First-principles data

According to RPBE//r2SCAN+rVV10, the reaction O-Hf(NEt2)3* + NH3 → O-Hf(NH2)(NEt2)2* + HNEt2 (co-reactant's ligand exchange; following O-H* + Hf(NEt2)4 → O-Hf(NEt2)3* + HNEt2; the grafted Hf is bonded to one O and one OH of the surface) on α-cristobalite SiO2(101) with 4.9 single silanols per nm² (1.63 nm² cell) (remark: r2SCAN+rVV10 missed its lab check on barriers; a higher saddle may lie on the way; a lower path may exist) has an activation barrier (from the adsorbed state) of 1.07 eV, a transition-state energy (relative to the separated reactants) of 0.96 eV and a reverse barrier (from the adsorbed products) of 0.41 eV.

At the DFT-HSE06 level, substitutional N₂ on the Te site in a freestanding 2H-MoTe₂ monolayer shows a most stable charge with Fermi level in mid gap of 0.00 e, a highest stable charge of 1 e and a lowest stable charge of -1 e.

At the RPBE on rescaled r2SCAN geometries level, B bound to the Ti vacancy in titanium monoaluminide (TiAl) in P4/mmm (B next to 4 Ti and 8 Al, including the vacancy's formation, B taken from B2H6 with release of H2, removed Ti referred to the pure element) (remark: not checked against measurements; run without spin, though r2SCAN would give the crystal moments; it has a very soft mode at the vacancy, so its vibrations are rough) shows a solution energy (with zero-point energy from r2SCAN) of 1.49 eV.

According to CCSD(T)//ωB97X-D3(BJ), GeF₂(OH)₂(g) dissociating to GeF₂(OH)(g) and OH(g) (remark: not checked against measurements) has a bond dissociation energy at 0 K of 4.59 eV.

At the HSE06 ΔSCF on r2SCAN geometries level, Y on Ga's site in zinc-blende GaAs in F-43m (charge 0, atom: As with 3 Ga at 2.43 Å and 1 Y at 2.72 Å, 2.7 Å from the defect) (remark: such values missed their lab check; one k-point can split like atoms by about 0.3 eV) shows a core-level As 3d binding-energy shift (relative to the perfect crystal) of -0.41 eV.

At the r2SCAN ΔSCF on r2SCAN+rVV10 geometries level, a C atom (bonded to 3 H and N; one of 8 alike) of intact adsorbed Hf(NMe2)4 on pristine Al(111) (coverage 0.91 per nm²) (remark: not checked against measurements) shows an initial-state part of the C 1s shift (relative to C bonded to 3 H and N in gaseous Hf(NMe2)4, after adding the adsorbate-free surface's work function) of 0.98 eV.

At the r2SCAN + transition-state theory with r2SCAN vibrations level, interstitial Ni in Ni2Al3 in P-3m1 (remark: this method missed its lab check on diffusion in compounds; a lower path may exist) shows a log10 of the defect's own diffusion coefficient in cm²/s at 300 °C (along c) of -43.8.

At the ωB97M-V//ωB97X-D3(BJ) level, electron-impact ion-pair formation from gas-phase RuO₂(OH)₂ yielding RuO₂(OH)⁺ and OH⁻ (remark: not checked against measurements) shows a thermochemical threshold energy at 0 K of 11.14 eV.

According to PBEsol ΔSCF on r2SCAN+rVV10 geometries, a C atom (bonded to H, C and N; 1.0 Å above the adsorbate-free surface's top heavy atom) of intact adsorbed imidazole on am-Al₂O₃ with a surface OH concentration of 7.2 per nm² (coverage 0.90 per nm²) (remark: not checked against measurements; one small patch, and a learned potential made the glass; the surface is metastable, as it has a lower form) has a core-level C 1s binding-energy shift (relative to C bonded to H, C and N in gaseous imidazole, 1.37 and 1.37 Å from its heavy neighbours) of 0.53 eV.

According to r2SCAN on HSE06 geometries, the B_C-B_C associate in 4H-carborundum (4H polytype, charge -1, spin 1/2, on the quasi-cubic site of C and the quasi-cubic site of C, about Cs symmetry, nucleus: Si with 2 C at 1.87 to 1.88 Å and 2 B at 1.96 Å, 1.96 Å from the atom with the most spin) has a net spin on the atom (in its Voronoi cell) of 0.093 electrons.

At the ωB97M-V//r2SCAN+rVV10 level, hydroxylated anatase TiO₂(001) (4.7 terminal OH per nm²) with adsorbed SF₄ (coverage 0.78 per nm², intact) (remark: not checked against measurements; the real surface's reconstruction is left out; at best metastable, as a reacted form is lower in r2SCAN+rVV10) shows an adsorption energy (negative if bound) of -0.48 eV.

According to HISS, P on O's site in MgO in Fm-3m (net spin 1 μB at charge 0 and 0 μB at charge -1) (remark: the carrier changes its orbital on the way; from an extrapolated curve; such barriers missed their lab check, and real ones can be far lower) has a classical capture barrier from the configuration-coordinate curves (hole capture at charge -1) of 1.56 eV.

At the HSE06-D3(BJ)//r2SCAN+rVV10 level, the reaction Hf* + F* + HCOOH(g) → Hf(HCOO)* + HF(g) at the added Hf atom (originally bonded to 6 F) on (100) HfF₄ with one additional HfF₄ unit (1.52 nm² cell) (remark: not checked against measurements) shows a reaction energy of the ligand's uptake of -0.48 eV.

At the PBEsol on rescaled r2SCAN geometries level, H bound to the W vacancy in tungsten mononitride (WN) in Pm-3m (H next to 3 W, host N displaced off the lattice sites, including the vacancy's formation, H taken from H2 gas, removed W referred to the pure element) (remark: not checked against measurements) shows a solution energy (without zero-point energy) of 3.84 eV and a solution energy (with zero-point energy from r2SCAN) of 3.90 eV.

According to LC-ωPBE-D3(BJ)/SMD//B3LYP-D4, acid hydrolysis of the Si–O bond in the SiO₂ cluster model SiF₃-OSi(OH)₃ by aqueous H₃O⁺ (3 further explicit waters, etchant at 1 mol/L, associative path) (remark: this method missed its lab check; probably too high, as the hydronium must stay beside the bond) has a Gibbs energy of the reactant complex relative to the separated reactants (25 °C) of 36.6 kJ/mol, a Gibbs energy of the first transition state relative to the separated reactants (Si-O forms, 25 °C) of 58.5 kJ/mol, a Gibbs energy of the first intermediate relative to the separated reactants (adduct, 25 °C) of 44.3 kJ/mol, a Gibbs energy of the second transition state relative to the separated reactants (2 H transfers, 25 °C) of 52.8 kJ/mol, a Gibbs energy of the second intermediate relative to the separated reactants (adduct, 25 °C) of 55.6 kJ/mol and a Gibbs energy of the third transition state relative to the separated reactants (H transfer, 25 °C) of 66.7 kJ/mol.

According to ωB97M-V without VV10//ωB97X-D3(BJ), gaseous PtBr2(CO) (name: dibromo(carbonyl)platinum) (remark: not checked against measurements) has a mean static electronic polarizability of 14.9 Å³.